optB88-vdW//rev-vdW-DF2 gives the reaction SiH2F* → SiHF* + H* on Co/Si-terminated CoSi2(110) (remark: not checked against measurements) a reaction energy with each species adsorbed separately of 0.12 eV. r2SCAN+rVV10//rev-vdW-DF2 predicts that the reaction AlH(CH₃)₂* → AlH(CH₃)* + CH₃* on Al-terminated RuAl(100) precovered with 1.9 PF₃ per nm² (simulation cell of 1.07 nm² in the surface plane) (remark: this method puts whole depositions too far uphill; it may split as it lands) has a reaction energy with each species adsorbed separately of 0.64 eV. HSE06-D3(BJ)//r2SCAN+rVV10 gives the etch step H(g) → H (on the site's neighbour Si), with none of the surface's bonds parted, though Si-Si is stretched to 2.9 Å (the first reaction of H• near the C-Si back bond of (*Si)2(*SiH)CH; C in place of the reacting Si atom) on H-terminated Si(100)-(2×1) (one H per dimer atom) (periodic slab with a lateral area of 1.18 nm²) (remark: not checked against measurements) a product energy minus the sum of the isolated reactant energies of -1.00 eV. RPBE//r2SCAN+rVV10 gives the etch step *Pd + *Cl → PdCl(g) (the Pd is an adatom, and takes Cl from the terrace) on Pd(111) with 1.0 Cl per nm² on its terrace (1.05 nm² cell) (remark: not checked against measurements; its electronic state is in doubt) a reaction energy with the products still adsorbed of 0.03 eV and an E_rxn to the adsorbed product (lowest-energy configuration found) of -0.21 eV. r2SCAN+rVV10//rev-vdW-DF2 gives the reaction TiCp2(NH)* → TiCp(NH)* + (Cp)* on N/Ti-terminated TiN(100) (remark: this method puts whole depositions too far uphill) a reaction energy with each species adsorbed separately of 0.08 eV. rev-vdW-DF2 gives the reaction NiCp2* → Ni(cyclo[CCHCHCHCH])(Cp)* + H* on Al-terminated Ni2Al3(10-11) (remark: this method puts whole depositions too far uphill) a reaction energy with each species adsorbed separately of -2.39 eV. rev-vdW-DF2//r2SCAN+rVV10 predicts that the ligand transfer F* + SiH2Cl2 → Cl* + SiH2FCl, which hands Cl to a top Al atom (originally bonded to 3 O and 3 F) on fluorine-passivated α-Al₂O₃(0001) with 15.3 fluorine atoms per nm² (lateral cell area of 1.37 nm²) (remark: not checked against measurements; a surface atom is also pulled from its site; the product has a lower form) has an energy change of reaction, separated reactants to products after desorption of 2.08 eV and a reaction energy of the product desorption step of 0.49 eV. RPBE//rev-vdW-DF2 predicts that the surface reaction N₂H₄(ads) → 2 NH₂(ads) on Ru(101̄5) with C₂H₅ preadsorbed at a coverage of 5.9 nm⁻² (simulation cell of 1.35 nm² in the surface plane) (remark: not checked against measurements; the layer has a lower arrangement that the search missed; the search may have missed a lower arrangement of the layer) has a reaction energy with each species adsorbed separately of -1.88 eV. rev-vdW-DF2 gives SiH₃N(CH₃)₂* decomposition to N(CH₃)₂* and SiH₃* over the Si-terminated (210) facet of HfSi (lattice parameters ordered b < c < a) (remark: not checked against measurements) a reaction energy with each species adsorbed separately of 0.16 eV. RPBE//rev-vdW-DF2 predicts that the reaction NH3* → NH2* + H* on Al-terminated NiAl(100) (remark: not checked against measurements) has a reaction energy with each species adsorbed separately of -0.87 eV. r2SCAN+rVV10 gives the reaction Ca-O + H2 → Ca-H + H-O of one molecule with one Ca-O bond in CaMgSi₂O₆ with an amorphous structure (one 2.36-Å bond chosen as typical, the Ca under attack bonded to 6 O, the departing O to 1 Si, 1 Mg and 1 Ca at 104° and 129° to that bond) (remark: this method missed its lab check on reaction energies; a learned potential made the glass; other bonds change too; the search is unsure in glasses with a metal; the attacked bond doesn't fully break) an energy of reaction from the separated gas molecule and glass, negative when energetically favored of 2.28 eV. rev-vdW-DF2 predicts that the surface reaction CH₃CCH* → CH₃CC* + H* on aluminum-terminated D023-ZrAl₃(110) (remark: not checked against measurements) has a reaction energy with each species adsorbed separately of 0.77 eV. optB88-vdW//rev-vdW-DF2 predicts that *PCH₃ → *CH₃ + *P over Cu(111) (remark: not checked against measurements) has a reaction energy with each species adsorbed separately of 0.67 eV. RPBE//rev-vdW-DF2 gives *CH₃C(O)O → *CH₂C(O)O + *H over Pt(111) (remark: not checked against measurements) a reaction energy with each species adsorbed separately of 1.05 eV. rev-vdW-DF2 on r2SCAN+rVV10 geometries predicts that the reaction Ge-Se + HCl → Ge-Cl + H-Se of one molecule with one Ge-Se bond in GeSe₂ with an amorphous structure (one bond chosen as representative, 2.35 Å long, coordination 4 Se at the attacked Ge and 2 Ge at the leaving Se, angle at that Se 107°) (remark: the same calculation in r2SCAN+rVV10 missed its lab check on reaction energies; a learned potential made the glass) has an energy of reaction from the separated gas molecule and glass, negative when energetically favored of 0.28 eV. rev-vdW-DF2 gives Mo(NH₂)Br₄* + H* → Mo(NH₂)Br₃* + HBr* on the Mo/N-terminated β-Mo₂N(001) surface (remark: this method puts whole depositions too far uphill) a reaction energy with each species adsorbed separately of 1.30 eV. rev-vdW-DF2 predicts that *CHCHCHC → *CCHCHC + *H over Ir(100) (remark: not checked against measurements) has a reaction energy with each species adsorbed separately of -0.20 eV. rev-vdW-DF2//r2SCAN+rVV10 predicts that the reaction O-H* + In(EtCp) → O-In* + EtCpH (first ligand exchange) on hydroxylated bixbyite In2O3(111), with 3.4 bridging OH per nm² (1.78 nm² cell) (remark: not checked against measurements) has an energy change on going from the separated reactants to the separated products of 0.18 eV, a reaction energy for the lowest-energy site found, between separated reactants and separated products of -0.21 eV, a reaction energy ΔE, separated reactants → adsorbed products (before desorption) of -0.37 eV and an E_des (product) of 0.54 eV. r2SCAN+rVV10 predicts that the etch step (*Ge)GeCl3 + Cl(g) → *Ge• + GeCl4(g) (Cl• breaking the last Ge-Ge back bond) on Ge(111) whose top-layer Ge atoms each carry one H (lateral cell area of 1.25 nm²) (remark: not checked against measurements; without the halogen atom's spin-orbit coupling) has a minimum ΔE_rxn over the sites sampled (separated reactants → separated products) of -1.04 eV. r2SCAN+rVV10 predicts that the etch step Cl(g) → Cl (on its neighbour Si), with the surface's Ge-Si parted (the first reaction of Cl• near the Ge-Si dimer bond of (*Si)2(*SiCl)GeCl) on Si₀.₅Ge₀.₅(100)(2×1) with one Cl per dimer atom (near the site: one Si atom starts bonded to Cl at 2.04, Ge at 2.38, Ge at 2.39, Ge at 2.46 Å, 1.22 nm² cell) (remark: not checked against measurements; a structure isn't fully relaxed; its electronic state is in doubt; one random arrangement of the alloy; without the halogen atom's spin-orbit coupling) has a reaction energy with the separated reactants as the zero of energy of -1.67 eV. r2SCAN+rVV10//rev-vdW-DF2 gives the reaction SiH2Cl2* → SiH2Cl* + Cl* on Si-terminated MnP-type RhSi(011) (axes b < a < c) precovered with 4.4 PF3 per nm² (simulation cell of 1.58 nm² in the surface plane) (remark: not checked against measurements) a reaction energy with each species adsorbed separately of -0.68 eV. RPBE//rev-vdW-DF2 gives the dissociation of adsorbed Al(CH₃)₃ into adsorbed Al(CH₃)₂ and CH₃ on the Al/Sc-terminated Al₃Sc(111) surface bearing 3.0 cyclopentadienyl (Cp) per nm² (simulation cell of 2.03 nm² in the surface plane) (remark: this method puts whole depositions too far uphill; the surface itself rearranges; may include a further rebuilding of the surface) a reaction energy with each species adsorbed separately of 0.29 eV. RPBE//rev-vdW-DF2 gives the reaction Hf(CH3O)(MeCp)2(CH3)(NH2)* + H* → Hf(CH3O)(MeCp)2(NH2)* + CH4* on Hf/N-terminated HfN(100) (remark: this method puts whole depositions too far uphill) a reaction energy with each species adsorbed separately of -0.62 eV. r2SCAN+rVV10//rev-vdW-DF2 gives the reaction Sc(Me-amd)Cp2* + H* → ScCp2* + HMe-amd* on Sc/Si-terminated ScSi(010) (axes c < a < b) (HMe-amd: N,N'-dimethylacetamidine, Me-amd: N,N'-dimethylacetamidinate) (remark: this method puts whole depositions too far uphill; an adsorbate's ring lies on the surface, and has nearly left its metal) a reaction energy with each species adsorbed separately of 1.14 eV.